Measurements on O2Ti (P42/mnm) find an electronic permittivity of 7.3 (rutile, square of refractive index), a refractive index of 2.903 (rutile, at 589 nm, higher of two principal indices) and a size of the birefringence of 0.287 (rutile, mean value). rutile O2Ti [P42/mnm] was studied in DFT-LDA, where its lowest zone-centre optic mode frequency (negative when imaginary) equals 110.5 cm-1, its orientationally averaged electronic relative permittivity εr,∞ equals 8.029, its directionally averaged long-wavelength refractive index equals 2.833 and its birefringence Δn (ne − no) equals 0.239.
Within EAM (force field), L12 Ag3Au [Pm-3m] is found to have a lowest zone-centre optic mode frequency (negative when imaginary) of 98.61 cm-1.
MoS2Se2W [P-6m2] (+1% strain applied along the [1-100] axis) was studied in PET-OMat-S+D3(BJ) (machine-learned potential), where its lowest zone-centre optic mode frequency (negative when imaginary) equals 23.93 cm-1.
tetragonal Ge2Mo ((001) biaxial strain, ε = +0.5%) was studied in PET-OMat-S (machine-learned potential), where its lowest zone-centre optic mode frequency (negative when imaginary) equals 168.5 cm-1.
Within EAM (force field), PtCoFe6 [R-3m] is found to have a lowest zone-centre optic mode frequency (negative when imaginary) of 115.9 cm-1.
NbS2Se2Tl3 [Fmm2] was studied in PET-MAD-S 1.6 (machine-learned potential), where its lowest zone-centre optic mode frequency (negative when imaginary) equals 25.99 cm-1.
Within DFT (r2SCAN), LiAuF6 [R-3] (-0.8% biaxial strain in the (0001) plane) is found to have a lowest zone-centre optic mode frequency (negative when imaginary) of 127.9 cm-1.
Within SevenNet-l3i5 (machine-learned potential), the strontium zirconium ruthenium oxide Sr2ZrRuO6 [P4/mmm] is found to have a lowest zone-centre optic mode frequency (negative when imaginary) of -133.6 cm-1.
intermetallic LaEuRu4Al6 [P6/mmm] was studied in MACE-MPA-0 (machine-learned potential), where its lowest zone-centre optic mode frequency (negative when imaginary) equals -30.62 cm-1.
Within MACE-MPA-0 (machine-learned potential), C4NbTa2TiV2 [Pm] is found to have a lowest zone-centre optic mode frequency (negative when imaginary) of 113.8 cm-1.
Within DFT (PBEsol), ordered BeS0.8Se0.2 [I-4m2] is found to have a lowest zone-centre optic mode frequency (negative when imaginary) of 115.2 cm-1.
Within MACE-MPA-0 (machine-learned potential), IKNiS6 [P312] (remark: doubtful: it relaxed to a cell whose proportions differ from the given one's by over 8%) is found to have a lowest zone-centre optic mode frequency (negative when imaginary) of -163.4 cm-1.
Within rev-vdW-DF2, GeSSe [P3m1] is found to have a lowest zone-centre optic mode frequency (negative when imaginary) of 121.8 cm-1.
In the lab, AlP (zinc-blende, F-43m) at ambient pressure shows an electronic permittivity of 7.5. Within DFT (PBEsol), wurtzite AlP [P63mc] (at 1.5 GPa) is found to have a lowest zone-centre optic mode frequency (negative when imaginary) of 94.75 cm-1 and an orientationally averaged electronic relative permittivity εr,∞ of 8.396.
Within DFT (PBE), the sodium tin molybdenum oxide Na2SnMoO6 [R-3] is found to have a lowest zone-centre optic mode frequency (negative when imaginary) of 71.02 cm-1.
As2Ga4PSb [Cm] was studied in DFT (PBEsol), where its lowest zone-centre optic mode frequency (negative when imaginary) equals 45.61 cm-1.